Computed values

Crystal, Space group, Case, Method, Electron effective mass [electron masses]
SnSiGeO6, #1, -3% biaxial strain in the (001) plane, r²SCAN+rVV10, 0.45